Calculated properties

Q: What does DFT-r2SCAN give for Ca2Rh2Cu (No. 71)?
A: The magnetic moment is 0.00 μB/atom.

Q: What does DFT-r2SCAN give for Co4GaS8 (No. 216)?
A: The magnetic moment is 0.07 μB/atom.

Q: What does DFT-r2SCAN give for BaRuTaO6 (No. 149)?
A: The magnetic moment is 0.00 μB/atom.

Task: estimate the r²SCAN+U result for Sr3FeRhO6 (No. 167).
Answer: magnetic moment 0.45 μB/atom

Task: estimate the DFT-r2SCAN result for Sr2CuNpS5 (No. 36).
Answer: magnetic moment 0.00 μB/atom

Task: estimate the r²SCAN+U result for Ba3MnPu2O9 (P-3m1).
Answer: magnetic moment 0.00 μB/atom

Task: estimate the r²SCAN+U+rVV10 result for K4Mn3Cl10 (No. 139).
Answer: magnetic moment 0.00 μB/atom

Task: estimate the DFT-r2SCAN result for InCrSe2 (No. 166).
Answer: magnetic moment 0.00 μB/atom

Q: What does r²SCAN+rVV10 give for Cs2SrCuCl6 (No. 139)?
A: The magnetic moment is 0.00 μB/atom.

Task: estimate the DFT-r2SCAN result for V3FeRh2 (No. 65).
Answer: magnetic moment 0.00 μB/atom

Task: estimate the DFT-r2SCAN result for Sc2Ti2Sn2N (No. 139).
Answer: magnetic moment 0.00 μB/atom

Task: estimate the r²SCAN+rVV10 result for Na2SrNpTe4 (P2/m).
Answer: magnetic moment 0.00 μB/atom

Task: estimate the r²SCAN+rVV10 result for NaSrNpBr6 (No. 163).
Answer: magnetic moment 0.44 μB/atom

Task: estimate the r²SCAN+U result for CaNiPdO4 (No. 74).
Answer: magnetic moment 0.00 μB/atom

Task: estimate the DFT-r2SCAN result for Hf2MnGa6 (No. 12).
Answer: magnetic moment 0.33 μB/atom

Task: estimate the r²SCAN+U result for ZnCoPu2O8 (No. 65).
Answer: magnetic moment 0.00 μB/atom

Task: estimate the DFT-r2SCAN result for YTi2Zn9 (No. 166).
Answer: magnetic moment 0.25 μB/atom

Q: What does DFT-r2SCAN give for Zr2TaFe5B2 (No. 127)?
A: The magnetic moment is 0.00 μB/atom.

Task: estimate the r²SCAN+U result for FeTi(PO4)2 (No. 1).
Answer: magnetic moment 0.00 μB/atom

Task: estimate the r²SCAN+U result for Na2Mn(CO3)(SO4) (No. 11).
Answer: magnetic moment 0.00 μB/atom

Task: estimate the DFT-r2SCAN result for FeRh4 (No. 12).
Answer: magnetic moment 0.00 μB/atom

Task: estimate the r²SCAN+rVV10 result for CeIBr (No. 194).
Answer: magnetic moment 0.00 μB/atom

Task: estimate the DFT-r2SCAN result for V2NiSi (No. 123).
Answer: magnetic moment 0.00 μB/atom

Task: estimate the DFT-r2SCAN result for CuNb2O6 (copper niobate) (No. 5).
Answer: magnetic moment 0.11 μB/atom

Q: What does DFT-r2SCAN give for CrRu5Al4 (No. 123)?
A: The magnetic moment is 0.00 μB/atom.

Q: What does r²SCAN+U give for K2CePuO4 (No. 10)?
A: The magnetic moment is 0.75 μB/atom.

Task: estimate the r²SCAN+rVV10 result for KCuUSe4 (No. 11).
Answer: magnetic moment 0.00 μB/atom

Task: estimate the DFT-r2SCAN result for MnPd5In4 (No. 123).
Answer: magnetic moment 0.45 μB/atom

Q: What does DFT-r2SCAN give for Ta12O29(AsO4) (No. 5)?
A: The magnetic moment is 0.02 μB/atom.

Task: estimate the r²SCAN+rVV10 result for FeRuS2 (No. 115).
Answer: magnetic moment 0.00 μB/atom

Task: estimate the r²SCAN+U result for Ba2MnTiO6 (No. 225).
Answer: magnetic moment 0.00 μB/atom

Task: estimate the r²SCAN+rVV10 result for Tl3Ba2NpTe6 (No. 12).
Answer: magnetic moment 0.00 μB/atom